Simulation summary

Task: estimate the DFT (r2SCAN) result for Sc4MgAg [P4/mmm].
Answer: theoretical electronic band gap 0.00 eV

Q: What does HISS+SOC give for InBSb2 [P-4m2] (+1.6% [001] uniaxial strain, lateral dimensions fixed)?
A: The theoretical electronic band gap is 0.00 eV.

Q: What does HISS give for YAl3O6 [R3] (+0.75% [0001] uniaxial strain)?
A: The theoretical electronic band gap is 8.19 eV.

Q: What does RS-DDH give for SrCdS2O8 [R-3] (using the SrMgS2O8 cell parameters)?
A: The theoretical electronic band gap is 8.51 eV.

Q: What does hybrid DFT (HSE06) give for ZrMoAl6 [P4/mmm]?
A: The theoretical electronic band gap is 0.00 eV.

Q: What does r²SCAN+rVV10 give for MgZr3N [Pmmm] (-2.4% [100] uniaxial strain)?
A: The theoretical electronic band gap is 0.00 eV.

Task: estimate the r²SCANh result for ScInPbCl6 [P312].
Answer: theoretical electronic band gap 3.94 eV

Task: estimate the HISS result for Hg3ZnSeTe3 [Pmm2] (ε_biax = +2.4% in the (001) plane).
Answer: theoretical electronic band gap 0.57 eV